a-InGaZnO4, O atom (bonded to 3 In; to 3 In and 1 Ga without the defect; 3.51 Å from the defect) at interstitial H (charge -1; as a hydroxyl; nearest metals Zn at 2.4 Å, Ga at 2.4 Å, Zn at 2.5 Å, In at 2.7 Å and In at 2.8 Å); LAK on r2SCAN geometries (remark: such values missed their lab check; a learned potential made the glass; metals trap two of the electrons, and in HSE06 such forms are almost never as stable as charge +1); ¹⁷O C_Q 2.87 MHz